diffusion of Te along the fcc Rh Σ5 (310)[001] symmetric tilt GB by RPBE (remark: the same calculation in r2SCAN missed its lab check; may depend on the cell's width) -> migration energy of the Te interstitial or interstitialcy along [001] 0.53 eV